Relaxed structures from a DFT study of the recoil ejection of Hf from the surface of a rearranged form of bare monoclinic HfO2(001), then modified (O replaced by S: 2.8 per nm²)

They can include metastable forms, forms that only their symmetry keeps from distorting, and reference structures, such as a clean host or a free molecule. Many lattices were held, and may come from another functional. Learned potentials proposed many of the starting structures, and made any amorphous part.

A slab (32 Hf, 61 O and 3 S atoms), relaxed in r2SCAN with the first 24 atoms held:
96
Lattice="10.179 0 0 0 10.3684 0 0 0 24.3" pbc="T T F"
O 4.043 3.686 2
O 9.132 3.686 2
O 4.043 8.87 2
O 9.132 8.87 2
O 1.29 1.035 2.263
O 6.38 1.035 2.263
O 1.29 6.219 2.263
O 6.38 6.219 2.263
Hf 2.806 4.949 2.895
Hf 7.896 4.949 2.895
Hf 2.806 10.133 2.895
Hf 7.896 10.133 2.895
Hf 0.106 2.399 3.099
Hf 5.196 2.399 3.099
Hf 0.106 7.583 3.099
Hf 5.196 7.583 3.099
O 1.55 3.67 3.667
O 6.64 3.67 3.667
O 1.55 8.854 3.667
O 6.64 8.854 3.667
O 3.633 1.3 3.998
O 8.723 1.3 3.998
O 3.633 6.484 3.998
O 8.723 6.484 3.998
O 3.91 3.978 4.616
O 9.008 3.978 4.589
O 3.906 9.16 4.6
O 9.006 9.155 4.577
O 0.88 1.591 4.974
O 5.966 1.587 4.967
O 0.876 6.776 4.977
O 5.962 6.778 4.992
Hf 7.556 2.799 5.449
Hf 2.455 2.811 5.469
Hf 2.464 7.985 5.47
Hf 7.556 7.996 5.461
Hf 4.736 0.246 5.815
Hf 9.845 0.224 5.803
Hf 4.753 5.425 5.835
Hf 9.842 5.422 5.814
O 6.308 4.147 6.3
O 1.232 4.176 6.308
O 1.204 9.308 6.332
O 6.281 9.324 6.312
O 3.191 1.317 6.707
O 8.285 1.28 6.665
O 3.206 6.496 6.71
O 8.297 6.486 6.708
O 8.659 9.011 7.147
O 8.694 3.833 7.168
O 3.57 9.045 7.21
O 3.586 3.861 7.251
O 0.464 1.013 7.621
O 5.561 1.051 7.613
O 0.496 6.227 7.656
O 5.563 6.192 7.689
Hf 7.165 10.167 8.047
Hf 7.138 4.881 8.1
Hf 2.051 4.966 8.104
Hf 2.011 10.108 8.118
Hf 4.327 2.365 8.481
Hf 9.467 2.417 8.469
Hf 9.349 7.53 8.474
Hf 4.398 7.631 8.495
O 0.888 3.593 8.978
O 5.914 3.561 9.001
O 5.818 9.02 9.043
O 0.626 8.939 9.089
O 7.902 1.317 9.228
O 2.818 1.236 9.306
O 7.912 6.333 9.286
O 2.902 6.424 9.336
O 8.243 9.032 9.732
O 8.314 3.836 9.826
O 3.065 9.043 9.845
O 3.231 3.899 10.044
O 0.162 1.478 10.259
O 5.174 1.534 10.311
O 0.003 6.72 10.32
O 5.244 6.945 10.335
Hf 6.891 2.516 10.64
Hf 1.625 2.764 10.842
Hf 1.68 7.729 10.782
Hf 9.567 10.136 10.838
Hf 3.823 0.252 11.015
Hf 4.092 5.5 11.012
Hf 6.55 8.433 10.974
Hf 8.654 5.588 11.099
O 0.778 9.155 11.782
O 2.829 6.588 11.947
O 7.752 7.151 11.879
O 5.072 9.381 11.864
O 2.652 1.5 11.953
S 6.174 4.403 12.112
S 7.73 0.569 12.206
S 0.268 4.207 12.262
